B2GP-PLYP-D3(BJ)//ωB97X-D3(BJ) run on gaseous MoMeF4⁺, singlet, cation of: tetrafluoro(methyl)molybdenum (remark: a ground state's spin is unsure) finished: S–T gap E_triplet − E_singlet (without ZPVE) = 0.29 eV
scalar-relativistic r2SCAN run on isolated neutral V–Ru diatomic system, stationary V atom bombarded by Ru at the stated lab energy, classical treatment, repulsive wall only, lowest state found (remark: not checked against measurements) finished: nuclear stopping cross-section εn at an incident energy of 298 eV = 470 eV Å², nuclear stopping cross-section εn at an incident energy of 895 eV = 930 eV Å², nuclear stopping cross-section εn at an incident energy of 2984 eV = 1790 eV Å², nuclear stopping cross-section εn at an incident energy of 8952 eV = 2780 eV Å²
rev-vdW-DF2 run on dissociation of adsorbed N(CH3)2 into adsorbed CH3NCH2 and adsorbed H on the Ru/Si-terminated (110) surface of CsCl-type RuSi (remark: this method missed its lab check) finished: activation barrier relative to the adsorbed reactant = 0.70 eV
optB88-vdW//rev-vdW-DF2 run on H2O* + Cl* → HCl* + OH* on Co(0001) (remark: not checked against measurements) finished: surface reaction energy ΔE, each adsorbate in its own cell = 1.11 eV
r2SCAN+rVV10 run on tetragonal (P42/nmc) ZrO2 with La on 6.25% of the cation sites and compensating vacancies on 1.56% of the O sites, clamped to the polar phase's (111) plane at +1% biaxial strain, in its own lowest orientation, one quasi-random Zr30La2O63 cell (remark: this method missed its lab check) finished: orientationally averaged static dielectric constant, clamped cell = 46.4, zero-frequency out-of-plane permittivity, strain-clamped, with the fourfold axis roughly 55° from the film normal = 37.3, smallest eigenvalue of the static εr tensor at zero strain change = 21.2, intermediate principal low-frequency dielectric constant at constant strain, ionic plus electronic = 47.5, greatest principal value of the static relative permittivity tensor at zero strain change = 70.5
transition-state theory on RPBE//r2SCAN+rVV10 run on Ti(0001) bearing 3.4 terrace Br per nm², etch step *TiBr + *Br → TiBr2(g) (the Ti is an adatom, and takes Br from the terrace), 1.19 nm^2 surface supercell (remark: not checked against measurements; a higher saddle may lie on the way; its electronic state is in doubt; r2SCAN+rVV10's magnetism here may be an artefact; the products lie above the transition state) finished: log10(k/s⁻¹) for barrier crossing at 25 °C = 11.4, log10(k/s⁻¹) for barrier crossing at 250 °C = 11.9, log10(k/s⁻¹) for barrier crossing at 600 °C = 12.2
DD-PBE0 on HSE06 geometries run on silicon-I, substitutional B complexed with substitutional Au, charge +1, spin 1/2, about C3v symmetry, nucleus: Si with 4 Si at 2.35 to 2.39 Å, 3.61 Å from the atom with the most spin, mean of 3 alike (remark: sensitive to the k-mesh; the isotropic part lacks core polarization) finished: isotropic ²⁹Si hyperfine parameter A_iso = -27.3 MHz, axial spin-dipolar term b of the ²⁹Si A-tensor (A∥ = a_iso + 2b) = -6.17 MHz
rev-vdW-DF2 run on elementary step *SiH3N(C(CH3)(NCH(CH3)2))(CH(CH3)2) → *SiH2N(C(CH3)(NCH(CH3)2))(CH(CH3)2) + *H on δ-Ni2Si(100) (Ni-terminated, axes b < a < c) (remark: this method missed its lab check; it probably has a faster way to split; the top lies below the separated reactants or products) finished: activation barrier relative to the adsorbed reactant = -0.02 eV, ETS relative to the gas-phase reactant = -2.79 eV
r2SCAN+rVV10//rev-vdW-DF2 run on cyclo[CH2CH2CHCHCH] adsorbed on Ru(0001) (remark: the same calculation in rev-vdW-DF2 missed its lab check) finished: energy of formation from CH4(g) and H2(g) = 3.86 eV
optB88-vdW//r2SCAN+rVV10 run on hydroxylated (-111) surface of monoclinic ZrO2, with 4.5 bridging OH groups per nm², reaction O-H* + Ru(tmm)(CO)3 → O-Ru(CO)3(tmm·H)* (Ru(tmm)(CO)3 = tricarbonyl(trimethylenemethane)ruthenium) at a full inhibitor layer of trimethoxy(propyl)silane (bound by Si(nPr)(OMe)3 + H* → SiC5H13O2* + CH4O; 2.3 per nm²), less one molecule per cell,, simulation cell cross-section 1.33 nm² (remark: not checked against measurements; from a constrained structure, not a true saddle; the true top may be higher) finished: ΔE‡ relative to the separated reactants = -0.17 eV, activation barrier relative to the adsorbed state = 1.07 eV, transition-state destabilization by the inhibitor (positive if raised), inhibited minus uninhibited surface at their respective best sites = -0.29 eV
r²SCAN run on rutile tin dioxide [P42/mnm], Ta dopant on a Sn site complexed with a Ga dopant on a Sn site, net charge 0 e finished: mean QTAIM charge q(O) of 2 atoms 1.3 Å from the centre of the defect = -1.24 e, mean QTAIM charge q(O) of 2 atoms 2.5 Å from the centre of the defect = -1.27 e, mean QTAIM charge q(O) of 2 atoms 2.6 Å from the centre of the defect = -1.28 e, mean QTAIM charge q(O) of 2 atoms 3.3 Å from the centre of the defect = -1.29 e, mean QTAIM charge q(O) of 2 atoms 3.5 Å from the centre of the defect = -1.29 e, mean QTAIM charge q(O) of 2 atoms 3.9 Å from the centre of the defect = -1.29 e
r2SCAN+rVV10 run on wurtzite GaN with Gd on 16.7% of the cation sites, (0001) film at +2% biaxial strain, one quasi-random Ga40Gd8N48 cell, single domain (remark: this method missed its lab check) finished: d33,f (clamped film, out-of-plane) = 5.97 pm/V
optB88-vdW on rev-vdW-DF2 geometries run on anatase-type TiO2 with a clean exposed (101) plane, ordered monolayer of the sulfonic acid C8H18O3S (R-SO3H → RSO3* + H*, R = octyl, H* on a surface anion), coverage 5.17 molecules nm⁻², 2 per surface cell (remark: not checked against measurements) finished: monolayer formation energy per molecule from the uncoated substrate and the vapor (negative values favorable) = -2.45 eV
r²SCAN run on cadmium telluride [F-43m], antiphase domain boundary on (110), translated parallel to the fault from the ideal position, stretched 3% perpendicular to it at constant stress, mechanical work included finished: excess volume per unit fault area, ΔV/A = 0.172 Å
r²SCAN run on S occupying a Co site at the coincidence-site-lattice Σ5 (310)[001] symmetric tilt boundary in fluorite CoSi2, on an Co site in the boundary plane, one solute per 0.89 nm² (remark: not checked against measurements; a lower, rearranged form isn't counted) finished: E_seg relative to a substitutional site in bulk CoSi2 (negative if bound) = -0.48 eV
LDA run on rock salt AlN with Sc on 41.7% of the cation sites, stress-free, one quasi-random Al28Sc20N48 cell (remark: the same calculation in r2SCAN+rVV10 missed its lab check) finished: E − Ewz = -119.2 meV per formula unit